DFT-HSE06 predicts that the point defect Cd(Mg) in MgMoRh2 (No. 123) (site fraction 1/8) has a near-Fermi-level density of states (DOS, window half-width ≈ 0.4 eV) of 0.522 states/eV per atom.
DFT-r2SCAN gives Ca2LaYGa4SiGe3 (No. 8) a near-Fermi-level density of states (DOS, window half-width ≈ 0.4 eV) of 0.331 states/eV per atom and an energy relative to the composition-weighted average of Ca2LaYGa4Si4 and Ca2LaYGa4Ge4 in their C2/m forms of 2.342 meV per atom.
HISS predicts that the point defect Pt(Ga)^× in BaPt2Ga2 (No. 139) (supercell of 25 atoms) has a near-Fermi-level density of states (DOS, window half-width ≈ 0.4 eV) of 0.410 states/eV per atom.
BLYP predicts that the point defect Ir(Co) in full-Heusler FeCo2Ge (site fraction 1/16) has a near-Fermi-level density of states (DOS, window half-width ≈ 0.4 eV) of 1.174 states/eV per atom, a spin polarisation in the vicinity of the Fermi level of -67.69 %, a net spin magnetization integrated over the cell of 42.58 μB and a largest single-site spin moment (m_max) of 2.750 μB.
DFT-HSE06 gives Ca2Rh3CuSb4 (No. 21) a near-Fermi-level density of states (DOS, window half-width ≈ 0.4 eV) of 0.393 states/eV per atom.
DFT-PBEsol predicts that the point defect Cd(Y) in Y2BiO2 (No. 139) (10% Cd substitution) has a near-Fermi-level density of states (DOS, window half-width ≈ 0.4 eV) of 0.141 states/eV per atom.
DFT-HSE06 gives the point defect V(W)^× (next to 6 Mo and 2 W) in Nb2W5Mo5 (No. 12) (supercell of 36 atoms) a near-Fermi-level density of states (DOS, window half-width ≈ 0.4 eV) of 0.444 states/eV per atom.
DFT-HSE06 predicts that W3ReS2Se6 (No. 6) (remark: doubtful: the cell's symmetry or starting geometry may have kept it from a lower structure) has a near-Fermi-level density of states (DOS, window half-width ≈ 0.4 eV) of 0.158 states/eV per atom.